Calculated properties

Q: What does r2SCAN+rVV10 give for the band of the O-H stretch of hydrogen-bonded OH bonded to two Al (2 modes per cell) at the reacting site after the step O-SiMe3* + TiCl4 → O-TiCl3* + SiMe3Cl (earlier: SiMe3(NMe2) binds at O-H and loses NMe2 as HNMe2) on hydroxyl-terminated α-Al2O3(0001) (15.3 μ-OH/nm²) (1.4 nm² cell) (remark: such values missed their lab check in r2SCAN+rVV10; the product may have lower forms; rough for a hydrogen-bonded group)?
A: The band position with Morse anharmonic correction is 3529 1/cm.

Task: estimate the r2SCAN+rVV10 result for the band of the O-H stretch of weakly hydrogen-bonded OH bonded to Si (one mode per cell) at the reacting site after the step O-HfCl3* + Me2NNH2 → O-HfCl2(NHNMe2)* + HCl (earlier: HfCl4 binds at O-H and loses Cl as HCl) on α-cristobalite SiO2(101) with 4.9 single silanols per nm² (1.6 nm² cell) (remark: such values missed their lab check in r2SCAN+rVV10; the product may have lower forms; rough for a hydrogen-bonded group).
Answer: band position with Morse anharmonic correction 3584 1/cm